{"compound": "β-ZrF4(100) with one added ZrF4 unit", "system": "ligand transfer F* + SiCl4 → Cl* + SiFCl3, which hands Cl to the added Zr atom (originally bonded to 6 F; already with 1 Cl in place of as many F), simulation cell with a 1.54 nm² cross-section parallel to the surface", "method": "r2SCAN+rVV10", "d(Cl–Zr) of the new bond in the product [Å]": 2.34}